Relaxed structures from a DFT study of the reaction O-H* + GaMe3 → O-GaMe2* + CH4 (first ligand exchange) on hydroxylated anatase TiO2(001), with 4.7 terminal OH per nm²

They can include metastable forms and reference structures, such as a clean host or a free molecule. Learned potentials proposed many of the starting structures, and made any amorphous part.

A slab (C2GaH17O78Ti36), relaxed in r2SCAN+rVV10 with the first 63 atoms held:
134
Lattice="11.3252 0 0 0 11.3252 0 0 0 27.5" pbc="T T F"
H 8.209 0.358 6
H 1.219 0.565 6.51
H 5.074 3.08 6.616
O 7.602 0.597 6.709
H 11.316 2.146 6.725
O 0.296 0.587 6.818
O 3.492 0.589 6.821
H 3.692 1.567 6.768
H 7.426 2.144 6.76
O 11.254 3.138 6.788
O 4.137 3.077 6.883
O 7.269 3.125 6.881
O 0.017 5.879 7.621
O 3.733 5.895 7.627
O 7.56 5.909 7.598
O 11.28 9.149 7.622
O 3.805 9.166 7.598
O 7.571 9.197 7.658
Ti 11.31 4.165 8.206
Ti 3.755 10.856 8.22
Ti 7.536 10.867 8.233
Ti 3.772 4.221 8.28
Ti 7.527 4.213 8.252
Ti 11.322 10.812 8.269
Ti -0.001 7.499 8.414
Ti 3.772 7.538 8.405
Ti 7.549 7.511 8.417
O 5.666 11.151 8.643
O 1.909 3.917 8.657
O 9.411 4.004 8.693
O 9.453 11.131 8.65
O 5.644 4.198 8.778
O 5.663 7.532 8.775
O 9.434 7.519 8.785
O 1.884 7.566 8.78
O 1.871 10.9 8.752
O 3.765 3.738 10.233
O 7.541 3.722 10.218
O 11.323 3.737 10.187
O 7.551 11.246 10.197
O 11.315 11.25 10.237
O 3.781 11.277 10.204
O 3.774 7.502 10.328
O 7.546 7.479 10.333
O 11.324 7.494 10.337
Ti 1.874 3.714 10.639
Ti 9.431 3.734 10.633
Ti 5.655 11.305 10.639
Ti 9.438 11.298 10.65
Ti 5.659 3.75 10.664
Ti 1.887 7.501 10.727
Ti 5.658 7.518 10.728
Ti 9.437 7.509 10.728
Ti 1.89 11.271 10.658
O 1.876 1.839 11.058
O 5.665 1.846 11.059
O 9.434 1.844 11.06
O 1.883 5.615 11.093
O 5.657 5.631 11.125
O 9.435 5.617 11.103
O 1.894 9.389 11.119
O 5.66 9.404 11.093
O 9.427 9.398 11.096
O 5.638 11.288 12.607
O 9.425 11.293 12.63
O 1.854 3.72 12.669
O 5.677 3.722 12.695
O 9.439 3.721 12.679
O 1.904 7.514 12.668
O 5.644 7.516 12.699
O 9.44 7.506 12.693
O 1.896 11.296 12.657
Ti 1.899 9.415 13.04
Ti 5.648 9.41 13.032
Ti 9.424 9.41 13.025
Ti 5.644 1.836 13.077
Ti 1.883 1.867 13.097
Ti 9.413 1.857 13.085
Ti 1.912 5.618 13.101
Ti 5.66 5.595 13.142
Ti 9.437 5.592 13.126
O -0.001 9.404 13.418
O 3.77 9.409 13.447
O 7.54 9.397 13.418
O 3.752 1.847 13.535
O 7.542 1.806 13.495
O 11.308 1.787 13.532
O 0.006 5.61 13.543
O 3.777 5.562 13.546
O 7.561 5.621 13.577
O 5.663 1.456 14.979
O 1.887 6.09 14.982
O 1.876 9.426 14.999
O 5.662 9.486 14.983
O 9.432 9.457 14.966
O 9.399 1.688 15.074
O 1.862 1.754 15.101
O 5.657 5.84 15.097
O 9.479 5.802 15.096
Ti 7.542 9.405 15.341
Ti 11.318 9.435 15.319
Ti 3.774 9.444 15.378
Ti 3.779 1.449 15.517
Ti 7.53 1.38 15.466
Ti 11.321 1.453 15.479
Ti 0.023 6.109 15.482
Ti 3.77 6.108 15.546
Ti 7.56 6.057 15.558
O 7.565 7.778 16.121
O 11.268 7.787 16.095
O 7.584 11.054 16.141
O 11.303 11.112 16.085
O 3.82 7.823 16.163
O 3.723 11.092 16.166
O 7.233 2.504 16.9
O 4.055 2.567 16.862
O 11.158 2.59 16.947
H 3.845 3.551 16.922
O 3.451 5.063 16.913
H 0.162 4.079 16.98
H 7.534 4.068 17.041
O 0.403 5.061 16.975
O 7.599 5.059 17.004
H 6.302 2.502 17.19
H 10.383 2.467 17.508
H 1.767 7.809 17.913
Ga 2.017 5.287 18.232
H 2.005 2.761 18.634
C 1.946 7.156 18.765
H 2.89 7.448 19.227
C 1.976 3.642 19.272
H 1.145 7.306 19.492
H 1.074 3.604 19.886
H 2.84 3.609 19.94

A slab (C2GaH17O78Ti36), relaxed in r2SCAN+rVV10 with the first 63 atoms held:
134
Lattice="11.3252 0 0 0 11.3252 0 0 0 27.5" pbc="T T F"
H 8.209 0.358 6
H 1.219 0.565 6.51
H 5.074 3.08 6.616
O 7.602 0.597 6.709
H 11.316 2.146 6.725
O 0.296 0.587 6.818
O 3.492 0.589 6.821
H 3.692 1.567 6.768
H 7.426 2.144 6.76
O 11.254 3.138 6.788
O 4.137 3.077 6.883
O 7.269 3.125 6.881
O 0.017 5.879 7.621
O 3.733 5.895 7.627
O 7.56 5.909 7.598
O 11.28 9.149 7.622
O 3.805 9.166 7.598
O 7.571 9.197 7.658
Ti 11.31 4.165 8.206
Ti 3.755 10.856 8.22
Ti 7.536 10.867 8.233
Ti 3.772 4.221 8.28
Ti 7.527 4.213 8.252
Ti 11.322 10.812 8.269
Ti -0.001 7.499 8.414
Ti 3.772 7.538 8.405
Ti 7.549 7.511 8.417
O 9.453 11.131 8.65
O 5.666 11.151 8.643
O 1.91 3.917 8.657
O 9.411 4.004 8.693
O 5.644 4.198 8.778
O 5.663 7.532 8.775
O 9.434 7.519 8.785
O 1.884 7.566 8.78
O 1.871 10.9 8.752
O 3.765 3.738 10.233
O 7.541 3.722 10.218
O 11.323 3.737 10.187
O 7.551 11.246 10.197
O 11.315 11.25 10.237
O 3.781 11.277 10.204
O 3.774 7.502 10.328
O 7.546 7.479 10.333
O 11.324 7.494 10.337
Ti 1.874 3.714 10.639
Ti 9.431 3.734 10.633
Ti 5.655 11.305 10.639
Ti 9.438 11.298 10.65
Ti 5.659 3.75 10.664
Ti 1.887 7.501 10.727
Ti 5.658 7.518 10.728
Ti 9.437 7.51 10.728
Ti 1.89 11.271 10.658
O 1.876 1.839 11.058
O 5.665 1.846 11.06
O 9.434 1.844 11.06
O 1.883 5.615 11.093
O 5.657 5.632 11.125
O 9.435 5.617 11.103
O 1.894 9.389 11.119
O 5.66 9.404 11.093
O 9.427 9.398 11.096
O 5.653 11.286 12.609
O 9.429 11.3 12.643
O 1.867 3.718 12.673
O 5.669 3.722 12.694
O 9.433 3.725 12.678
O 1.884 7.497 12.689
O 5.648 7.516 12.699
O 9.441 7.523 12.662
O 1.901 11.289 12.654
Ti 1.893 9.405 13.042
Ti 5.647 9.408 13.033
Ti 9.437 9.422 13.027
Ti 1.905 1.849 13.111
Ti 5.641 1.827 13.09
Ti 9.438 1.876 13.101
Ti 1.875 5.593 13.121
Ti 5.643 5.586 13.121
Ti 9.439 5.619 13.09
O 3.773 9.396 13.439
O 7.545 9.397 13.425
O 11.323 9.396 13.425
O 7.562 1.82 13.54
O 11.316 1.794 13.545
O 3.774 1.861 13.52
O 7.539 5.625 13.521
O 11.311 5.591 13.535
O 3.77 5.604 13.57
O 5.668 1.424 14.984
O 9.419 6.082 14.972
O 1.881 9.404 14.988
O 9.435 9.408 14.977
O 5.663 9.477 14.986
O 1.892 1.657 15.079
O 9.432 1.786 15.126
O 5.685 5.782 15.109
O 1.85 5.871 15.062
Ti -0.001 9.402 15.342
Ti 7.546 9.412 15.334
Ti 3.772 9.389 15.372
Ti 3.789 1.383 15.549
Ti 7.538 1.418 15.489
Ti 11.32 1.436 15.505
Ti 3.753 6.034 15.545
Ti 7.546 6.093 15.458
Ti 11.296 6.099 15.505
O 3.796 7.748 16.141
O 7.502 7.772 16.111
O 7.623 11.082 16.107
O 11.314 11.089 16.09
O 0.003 7.793 16.155
O 3.721 11.014 16.18
O 7.939 4.898 16.82
O 4.078 2.411 16.938
O 3.689 4.955 16.922
O 11.001 5.014 16.877
O 0.134 2.505 17.02
O 7.15 2.489 16.964
H 7.442 3.46 16.96
H 3.797 3.96 16.967
H 11.193 4.035 16.981
H 8.885 4.907 17.062
H 0.922 2.389 17.566
H 5.688 11.036 17.912
Ga 5.559 2.245 18.234
H 5.768 4.763 18.614
C 5.668 0.379 18.771
C 5.605 3.899 19.256
H 4.805 0.115 19.385
H 6.571 0.213 19.361
H 4.662 4.046 19.784
H 6.408 3.855 19.995

A slab (C2GaH17O78Ti36), relaxed in r2SCAN+rVV10 with the first 63 atoms held:
134
Lattice="11.3252 0 0 0 11.3252 0 0 0 27.5" pbc="T T F"
H 8.209 0.358 6
H 1.219 0.565 6.51
H 5.074 3.08 6.616
O 7.602 0.597 6.709
H 11.316 2.146 6.725
O 0.296 0.587 6.818
O 3.492 0.589 6.821
H 3.692 1.567 6.768
H 7.426 2.144 6.76
O 11.254 3.138 6.788
O 4.137 3.077 6.883
O 7.269 3.125 6.881
O 0.017 5.879 7.621
O 3.733 5.895 7.627
O 7.56 5.909 7.598
O 11.28 9.149 7.622
O 3.805 9.166 7.598
O 7.571 9.197 7.658
Ti 11.31 4.165 8.206
Ti 3.755 10.856 8.22
Ti 7.536 10.867 8.233
Ti 3.772 4.221 8.28
Ti 7.527 4.213 8.252
Ti 11.322 10.812 8.269
Ti -0.001 7.499 8.414
Ti 3.772 7.538 8.405
Ti 7.549 7.511 8.417
O 9.453 11.131 8.65
O 5.666 11.151 8.643
O 1.91 3.917 8.657
O 9.411 4.004 8.693
O 5.644 4.198 8.778
O 5.663 7.532 8.775
O 9.434 7.519 8.785
O 1.884 7.566 8.78
O 1.871 10.9 8.752
O 3.765 3.738 10.233
O 7.541 3.722 10.218
O 11.323 3.737 10.187
O 7.551 11.246 10.197
O 11.315 11.25 10.237
O 3.781 11.277 10.204
O 3.774 7.502 10.328
O 7.546 7.479 10.333
O 11.324 7.494 10.337
Ti 1.874 3.714 10.639
Ti 9.431 3.734 10.633
Ti 5.655 11.305 10.639
Ti 9.438 11.298 10.65
Ti 5.659 3.75 10.664
Ti 1.887 7.501 10.727
Ti 5.658 7.518 10.728
Ti 9.437 7.51 10.728
Ti 1.89 11.271 10.658
O 1.876 1.839 11.058
O 5.665 1.846 11.06
O 9.434 1.844 11.06
O 1.883 5.615 11.093
O 5.657 5.632 11.125
O 9.435 5.617 11.103
O 1.894 9.389 11.119
O 5.66 9.404 11.093
O 9.427 9.398 11.096
O 1.887 11.286 12.645
O 5.649 11.304 12.635
O 9.446 11.285 12.619
O 1.883 3.719 12.672
O 5.658 3.731 12.692
O 9.432 3.722 12.684
O 1.887 7.496 12.696
O 5.662 7.534 12.668
O 9.427 7.505 12.692
Ti 1.886 9.401 13.04
Ti 5.658 9.428 13.029
Ti 9.434 9.407 13.029
Ti 1.883 1.839 13.104
Ti 9.453 1.844 13.082
Ti 5.653 1.866 13.104
Ti 1.883 5.583 13.116
Ti 5.66 5.626 13.102
Ti 9.425 5.588 13.128
O 3.773 9.414 13.432
O 7.547 9.417 13.427
O 11.322 9.388 13.427
O 0 1.838 13.512
O 7.546 1.805 13.517
O 3.768 5.616 13.53
O 3.778 1.83 13.558
O 7.54 5.603 13.55
O 11.323 5.612 13.575
O 9.441 1.509 15.005
O 1.864 1.579 15.048
O 5.644 6.082 14.992
O 1.882 9.434 14.988
O 5.66 9.421 14.982
O 9.436 9.433 14.979
O 5.685 1.709 15.099
O 1.914 5.798 15.098
O 9.41 5.829 15.085
Ti 7.546 9.416 15.347
Ti 11.32 9.371 15.348
Ti 3.773 9.435 15.352
Ti 3.762 1.439 15.541
Ti 7.546 1.409 15.468
Ti 11.317 1.352 15.509
Ti 11.315 6.029 15.54
Ti 3.774 6.117 15.486
Ti 7.524 6.103 15.52
O 0.001 7.739 16.132
O 3.734 7.791 16.134
O 7.533 11.072 16.13
O 7.575 7.797 16.153
O 0 11.008 16.17
O 3.785 11.067 16.155
O 7.883 2.569 16.882
H 11.251 3.972 16.935
O 4.143 5.005 16.909
O 7.225 5.05 16.926
O 11.302 4.965 16.95
O 11.185 2.372 16.975
O 3.675 2.479 16.962
H 3.786 3.471 17.007
H 7.424 4.071 16.974
H 8.831 2.642 17.075
H 5.088 5.02 17.154
H 1.382 11.141 18.44
H 2.52 1.138 18.692
Ga 0.168 1.978 18.779
C 1.585 0.701 19.044
H 10.185 4.044 19.361
H 9.208 2.596 19.628
C 10.203 3.03 19.764
H 1.682 0.416 20.09
H 10.421 3.064 20.83
